{"compound": "AgAuS", "space_group": "P21/m", "system": "neutral S vacancy, 36-atom cell, from the pure elements", "method": "r2SCAN+D3(BJ)", "remark": "doubtful: it includes the strain energy of another functional's geometry", "formation enthalpy [eV]": 2.51}
{"compound": "TaNb2MoW12", "space_group": "Fmmm", "method": "PBEsol", "density of states within about 0.4 eV of the Fermi energy [states/eV per atom]": 0.433, "Hill-averaged shear modulus GH [GPa]": 131.9, "VRH-averaged elastic modulus E [GPa]": 344.4, "highest Γ-point phonon frequency of the simulation cell [cm-1]": 273.8, "ΔH_mix relative to NbMoW6 (Pmmm) and TaNbW6 (Pmmm) [meV per atom]": -0.648, "Voigt-Reuss-Hill Poisson ratio ν_VRH": 0.305}
{"compound": "ordered PbS0.75Se0.25", "space_group": "No. 2", "system": "arsenic-for-selenium substitution (As(Se)), site fraction 1/4", "method": "HSE06", "remark": "doubtful", "total spin moment ms of the cell [μB]": 0.000, "maximum spin magnetic moment on a single atom [μB]": 0.000}
{"compound": "InGaPSb", "space_group": "P3m1", "method": "r²SCAN", "unit-cell parameter a [angstrom]": 4.241, "c [angstrom]": 6.991}